amorphous Ga-Zn oxide (Ga:Zn = 1:5), O atom (bonded to 1 Ga and 3 Zn; 3.61 Å from the defect) at an O vacancy holding two H (charge +2; as one H on metal and a hydroxyl; the missing O was bonded to 1 Ga and 3 Zn; nearest metals Ga at 1.7 Å, Zn at 2.1 Å, Zn at 2.1 Å, Zn at 2.3 Å and Zn at 3.4 Å) by DFT-r2SCAN (remark: not checked against measurements; a learned potential made the glass; without the cell's charged background, about 0.2 eV higher per unit of positive charge; with the core hole its sign may differ) → initial-state ΔBE(O 1s) vs. the O mean in the defect-free film 0.51 eV, initial-state ΔBE(O 1s) vs. the same atom without the defect 0.01 eV
shorted parallel-plate capacitor made of (0001)-oriented WZ Al0.75Y0.25N and (111)-oriented, carbon-terminated TaC electrodes, 8-cation-layer film, minority cations ordered in zigzag chains, rocksalt TaC electrodes strained to the film lattice, monodomain with sharp interfaces, at the contact where P points toward the electrode by r2SCAN+rVV10 (remark: not checked against measurements; the electrode is strained by up to 6.2%) → distance between the film's outermost cation plane and the first electrode plane 2.11 angstrom, interface-plane rumpling on the electrode side 0.21 angstrom, σ_Bader (electrode half next to the interface) -6.04 e/nm², mean Bader charge on the outermost nitrogen atoms of the film -2.26 e, furthest extent of the film's nitrogen beyond its last cation layer towards the electrode -0.42 angstrom
amorphous Ga-Zn mixed oxide with a molar Ga-to-Zn ratio of 1:2, O atom (bonded to 1 Ga and 3 Zn; 3.09 Å from the defect) at an O vacancy holding one H (charge +1; as H on metal; the missing O was bonded to 4 Zn; nearest metals Zn at 1.7 Å, Zn at 1.9 Å, Zn at 2.1 Å, Zn at 2.4 Å and Zn at 3.4 Å) by DFT-r2SCAN (remark: such values missed their lab check; a learned potential made the glass) → ¹⁷O quadrupole coupling C_Q (eQV_zz/h) 2.16 MHz, EFG tensor asymmetry 0.61
the reaction SiI2N(CH3)2* → N(CH3)2* + SiI2* on Si-terminated ZrSi2(021) (axes c < a < b) by optB88-vdW//rev-vdW-DF2 (remark: not checked against measurements) → ΔE_r (each adsorbed species calculated separately) -0.54 eV
Zn_Al at the Σ3 (112)[1-10] STGB in CsCl-type IrAl, solute concentration at the boundary of 1 atom/0.88 nm² by DFT-PBEsol (remark: not checked against measurements) → energy change on moving the solute from a substitutional site in bulk IrAl to the most stable segregation site -0.04 eV
HCO adsorbed on Mo(110) precovered with 12.5 CO per nm², 1.12 nm² cell by optB88-vdW//rev-vdW-DF2 (remark: the same calculation in rev-vdW-DF2 missed its lab check on clean surfaces) → E_f [CH4(g)/H2O(g)/H2(g) reference] 1.68 eV, E_ads − E_ads(clean surface), positive if weaker 1.53 eV
Si, defect pair of a substitutional Se atom and a substitutional N atom, charge 0, spin 1/2, about C3v symmetry, nucleus: Si with 4 Si at 2.35 to 2.37 Å, 3.75 Å from the atom with the most spin, mean of 6 alike by r2SCAN on HSE06 geometries (remark: the cell is far too small for this state; sensitive to the k-mesh) → spin-up minus spin-down electron count in the atom's Voronoi cell 0.010 electrons
monoclinic HfO2, defect pair of substitutional Nb on the Hf site and substitutional F on the O site, charge 0, spin 1, on the O site with 3 Hf at a mean 2.08 Å, about C1 symmetry, nucleus: Nb with 6 O at 2.09 to 2.27 Å and 1 F at 2.22 Å, part of the defect and with the most spin by PBEsol on HSE06 geometries (remark: not checked against measurements) → eQV_zz/h of the ⁹³Nb nucleus -45.8 MHz